1. hydroxylated α-cristobalite SiO2(101) (single silanols, 4.9 OH/nm²), band of the Hf-O stretch of OH bonded to Ga and Hf (mixed with the skeletal bend at Ga bonded to two C and two O; one mode per cell) at the reacting site after the step Hf-O-H* + GaMe3 → Hf-O-GaMe2* + CH4 (earlier: HfCl4 binds at O-H and loses Cl as HCl, then H2O replaces the grafted group's Cl with OH, releasing HCl (three times)), cell area 1.6 nm²: r²SCAN+rVV10 (remark: not checked against measurements; the product may have lower forms) IR intensity per cell with the field normal to the surface 43 km/mol